r²SCAN run on AgAl₅ (C2/m, #12) finished: unit-cell parameter a = 4.970 Å, cell parameter along the b axis = 2.855 Å, c-axis lattice parameter = 13.66 Å, density = 4.159 g cm⁻³, average nearest-neighbor distance = 2.808 Å, mean bond length at the Ag site for 12-fold coordination = 2.839 Å
GGA-PBEsol run on CsRbSr₂P₂ (P4mm, #99) finished: elastic tensor component C13 = 14.89 GPa, elastic tensor component C33 = 36.50 GPa, elastic tensor component C44 = 2.36 GPa, ν (Hill average) = 0.345
r²SCAN run on Na2CdF6 (Fm-3m) finished: minimum optical phonon frequency ω_min at the Γ point (imaginary modes negative) = -119.2 1/cm
GGA-PBEsol run on LaNiSi₂ (R3̄m, #166), using the SrNiSi₂ cell parameters finished: minimum optical phonon frequency ω_min at the Γ point (imaginary modes negative) = 123.2 1/cm, phonon-induced electrical resistivity parallel to the basal plane at 300 K = 17.52 uOhm cm, 300 K lattice-scattering resistivity along c = 28.45 uOhm cm, electron-phonon coupling constant λ = 0.320, electronic mean free path ℓ at 300 K = 7.783 nm